Computed values

Q: What does r2SCAN+U+rVV10 give for YMoO3 (Pnma, no. 62)?
A: The modulus of elasticity in shear is 73 GPa and the modulus of elasticity in tension is 194 GPa.

Q: What does r2SCAN give for YSc2PbN (P4/mmm, no. 123)?
A: The modulus of elasticity in shear is 65 GPa and the modulus of elasticity in tension is 161 GPa.

Task: estimate the r2SCAN result for Er2Sn2O7 (Fd-3m).
Answer: modulus of elasticity in shear 106 GPa and modulus of elasticity in tension 269 GPa

Q: What does r2SCAN+U give for Li2Mg9HfW4O24 (R3, no. 146)?
A: The modulus of elasticity in shear is 85 GPa and the modulus of elasticity in tension is 214 GPa.

Task: estimate the r2SCAN result for Ce4PtO9 (Fmmm).
Answer: modulus of elasticity in shear 70 GPa and modulus of elasticity in tension 187 GPa

Task: estimate the r2SCAN result for Li2UMo2O10 (P-1).
Answer: modulus of elasticity in shear 16 GPa and modulus of elasticity in tension 39 GPa

Task: estimate the r2SCAN result for Cs2LiAlAs2 (Ibam, no. 72).
Answer: modulus of elasticity in shear 14 GPa and modulus of elasticity in tension 35 GPa

Task: estimate the r2SCAN result for LiSbO3 (Pnna, no. 52).
Answer: modulus of elasticity in shear 71 GPa and modulus of elasticity in tension 176 GPa

Q: What does r2SCAN give for BiTa3O9 (P-3m1, no. 164)?
A: The modulus of elasticity in shear is 42 GPa and the modulus of elasticity in tension is 106 GPa.

Task: estimate the r2SCAN+U+rVV10 result for Cu9O8(O2) (P-1).
Answer: modulus of elasticity in shear 48 GPa and modulus of elasticity in tension 130 GPa

Q: What does r2SCAN give for CoS (R3m, no. 160)?
A: The modulus of elasticity in shear is 81 GPa and the modulus of elasticity in tension is 202 GPa.

Q: What does r2SCAN give for Bi6CdO4(PO4)4 (P-1)?
A: The modulus of elasticity in shear is 38 GPa and the modulus of elasticity in tension is 96 GPa.

Task: estimate the r2SCAN+rVV10 result for Ca3CuAsSe2 (P63/mmc, no. 194).
Answer: modulus of elasticity in shear 43 GPa and modulus of elasticity in tension 104 GPa

Q: What does r2SCAN give for CsAu5 (P6/mmm, no. 191)?
A: The modulus of elasticity in shear is 21 GPa and the modulus of elasticity in tension is 58 GPa.

Task: estimate the r2SCAN+rVV10 result for Sr3AlN3 (C2/m, no. 12).
Answer: modulus of elasticity in shear 41 GPa and modulus of elasticity in tension 106 GPa

Task: estimate the r2SCAN result for VCoAs (Pnma, no. 62).
Answer: modulus of elasticity in shear 107 GPa and modulus of elasticity in tension 266 GPa